First-principles data

compound  symmetry  system  method  remark  magnetic moment per atom [μ_B/atom]
tetragonal Sc2GeSe  I4_1/amd, #141  -  r²SCAN+rVV10  -  0.00
tetragonal Cs2HgCl2F2  I4/mmm, #139  -  r²SCAN+rVV10  -  0.00
monoclinic Ga4Al2O9  C2/m, #12  -  HSE06  -  0.00
rhombohedral CdZn4Se5  R3m, #160  -  r²SCAN+rVV10  -  0.00
cementite-type Co3C  -  -  r2SCAN  -  0.98
monoclinic CuScSe2  C2/m, #12  -  r2SCAN  -  0.00
β-NiZn  Pm-3m  no spin  r2SCAN  -  0.00
hexagonal Co2CuSnGe  P-6m2, #187  -  r²SCAN+rVV10  -  0.00
cubic BaScO3  Pm-3m, #221  -  PBEsol  -  0.20
calcite-type FeBO3  R-3c, #167  -  r²SCANh  -  0.00
tetragonal PbLa2Te4  I-42d, #122  -  r²SCAN+rVV10  -  0.00
Heusler Rh2CuSn  -  -  r2SCAN  -  0.00
cubic Mg15ZnS16  Im-3m, #229  -  r²SCANh  -  0.00
orthorhombic Li2ZnSiS4  Pna2_1, #33  -  r2SCAN  -  0.00
orthorhombic Mg3In2O6  Pmc2_1, #26  -  r2SCAN  -  0.00
monoclinic ZnV2O6  C2/c, #15  -  r²SCAN+U  -  0.00
orthorhombic LiBa3Mg  Cmcm, #63  -  PBEsol  -  0.00
trigonal CaI2  P-3m1, #164  -  HSE06+D3  -  0.00
monoclinic Y15AlGe16O56  Cm, #8  -  r2SCAN  -  0.00
monoclinic HfSe2Cl2  C2/m, #12  -  HSE06+D3  -  0.00
hexagonal Hf2PbB  P6_3/mmc, #194  -  r2SCAN  -  0.00
tetragonal K2BaSnTe4  I-42m, #121  -  r²SCAN+rVV10  -  0.00
orthorhombic Sc5As2Se  Pnma, #62  -  r²SCAN+rVV10  -  0.00
monoclinic Y4Pt3Si  Pm, #6  -  r2SCAN  -  0.00
orthorhombic VMo7F48  Immm, #71  -  HSE06+D3  the magnetic order is undecided  0.02
orthorhombic LaNb3O9  Cmcm, #63  -  r2SCAN  -  0.00
Ba2InSbO6  Fm-3m  -  r2SCAN  -  0.00
orthorhombic SrCa24Mg7O32  Fmmm, #69  -  r²SCAN0  -  0.00
BSe  R-3m  -  rev-vdW-DF2  -  0.00
tetragonal Ga4SnSb2Te  I-4, #82  -  r²SCAN+rVV10  -  0.00
tetragonal GdHfRh2  P4/mmm, #123  -  r2SCAN  the magnetic order is undecided  1.82
tetragonal Hf5Ru3  P4/mmm, #123  -  r2SCAN  -  0.00